zinc-blende InP (F-43m), Cu on In's site, in its lowest form at each charge
functional: r²SCAN
relaxation volume (charge -1, Fermi level at the valence band top): -18.6 Å³
relaxation volume (charge -1, Fermi level at the conduction band bottom): -32.3 Å³
slope of the formation energy with tensile biaxial strain in the (001) plane (charge -1, Fermi level at the valence band top, minimum over orientations): 18 meV/%
slope of the formation energy with tensile biaxial strain in the (001) plane (charge -1, Fermi level at the valence band top, maximum over orientations): 99 meV/%
slope of the formation energy with tensile strain under uniaxial stress along [110] (charge -1, Fermi level at the valence band top, minimum over orientations): 9 meV/%
slope of the formation energy with tensile strain under uniaxial stress along [110] (charge -1, Fermi level at the valence band top, maximum over orientations): 49 meV/%

organosilicate glass (SiCOH) with CH3/Si = 1/3 (Si30C10O55H30 model), reaction Si-CH3 + H2O → Si-OH + CH4 of one molecule with one Si-CH3 bond, at one 1.83 Å bond picked for a low product, with the attacked Si bonded to 3 O and 1 C, and the leaving C to 3 H and 1 Si at angles of 109°, 112° and 113° to the bond, with the molecule beside it, before it reacts
functional: r2SCAN+rVV10
remark: the glass is a bond-switching model
distance from the attacked Si to the leaving C: 1.86 Å
distance from the attacked Si to the molecule's O: 2.42 Å
distance from the molecule's O to the transferred H: 0.97 Å
distance from the leaving C to the transferred H: 2.86 Å

amorphous Ga2O3, Ga atom (bonded to 4 O; to 5 O without the defect; 2.54 Å from the defect) at an O vacancy holding one H (charge +1; as H on metal; the missing O was bonded to 3 Ga; nearest metals Ga at 1.7 Å, Ga at 1.9 Å, Ga at 2.5 Å, Ga at 3.1 Å and Ga at 3.5 Å)
functional: HSE06 on r2SCAN geometries
remark: such values missed their lab check; a learned potential made the glass
quadrupole coupling C_Q of ⁷¹Ga: 47.2 MHz

clean (0001) facet of Ru, reaction CF3COOH → O2CCF3* + H*, 1.01 nm² slab cell, gas phase at 10 Pa
functional: transition-state theory on optB88-vdW//r2SCAN+rVV10
remark: r2SCAN+rVV10 missed its lab check on sticking probabilities
Arrhenius activation energy of the reaction from the adsorbed state (250 °C): 0.39 eV
log10 of the rate constant of the reaction from the adsorbed state in s⁻¹ (250 °C): 10.5
log10 of the reverse rate constant in s⁻¹ (250 °C): 1.1
log10 of the reaction probability per collision (250 °C): 0.0

Re at the Σ13 (431) symmetric tilt grain boundary about [-111] in bcc Mo, one impurity atom per 1.01 nm²
functional: RPBE
remark: only its sign in r2SCAN was checked against measurements
Rice-Wang change in the work of separation per solute atom (negative if embrittling) (solute left where the cleavage finds it): 0.36 eV

amorphous In-Ga-O with In:Ga = 1:5, Ga atom (bonded to 4 O at 1.84 to 1.88 Å) (the higher in coupling of 2 such), pristine structure from quench run 1
functional: r2SCAN with semicore states
remark: such values missed their lab check; a learned potential made the glass
quadrupole coupling C_Q of ⁷¹Ga: 28.7 MHz

amorphous In-Zn-O with In:Zn = 2:1, Zn atom (bonded to 5 O; 3.29 Å from the defect) at an O vacancy holding one H (charge +1; as H on metal; the missing O was bonded to 2 In and 2 Zn; nearest metals In at 2.1 Å, Zn at 2.2 Å, Zn at 2.6 Å, In at 2.6 Å and Zn at 3.3 Å)
functional: HSE06 on r2SCAN geometries
remark: such values missed their lab check; a learned potential made the glass
quadrupole coupling C_Q of ⁶⁷Zn: 19.0 MHz

outward diffusion of N at the Si-terminated tetragonal MoSi2(112) surface, the most weakly bound atom of an adsorbed layer of 4.8 N atoms/nm² (4 per cell), with the others left on the surface, from its most stable site up to 2.15 Å deep to that on the surface
functional: r2SCAN+rVV10 on rescaled rev-vdW-DF2 geometries
remark: not checked against measurements
overall barrier (without zero-point energy): 0.45 eV

fcc Rh(111)/ZrN(001)/fcc Rh(111) junction with 4 atomic layers of rock-salt ZrN, bottom-up layer order, 5:3:5 surface meshes in the common cell, largest strain 1.6%, in-plane misorientation of close-packed rows 14° between layers 1 and 2 and 14° between layers 2 and 3, crystal axes of the two leads aligned
functional: r²SCAN
remark: an idealized interface
net Bader charge per area of the lower Rh: -5.3 e/nm²
net Bader charge per area of the ZrN: 10.6 e/nm²
net Bader charge per area of the upper Rh: -5.3 e/nm²

W (tungsten) (Im-3m), [001]-oriented step edge on the (110) face, unreconstructed monolayer-high step modeled by a (210) vicinal slab with 6.7 Å terraces, at the W site having 13 neighbors within a radius of 3.28 Å
functional: GGA-PBEsol
outward displacement from the bulk site (normal to the vicinal surface): 0.02 Å
mean change in its bond lengths from the bulk: -0.6 %
centre of its occupied d states (relative to the Fermi level): -3.04 eV

perovskite-type SrHfO3, (001) epilayer, +2% equibiaxial strain, Pnma
functional: DD-PBE0 on r2SCAN+rVV10 geometries
remark: not checked against measurements
calculated band gap: 6.2 eV

adlayer of MoCp on Mo/N-terminated β-Mo2N(001), simulation cell of 1.08 nm² in the surface plane
functional: optB88-vdW//rev-vdW-DF2
remark: not checked against measurements
mean formation energy per adsorbate (0.9 per nm², against Mo(s), CH4(g) and H2(g)): 4.99 eV
mean formation energy per adsorbate (2.8 per nm², against Mo(s), CH4(g) and H2(g)): 4.70 eV
mean formation energy per adsorbate (3.7 per nm², against Mo(s), CH4(g) and H2(g)): 4.91 eV
mean formation energy per adsorbate (4.6 per nm², against Mo(s), CH4(g) and H2(g)): 5.24 eV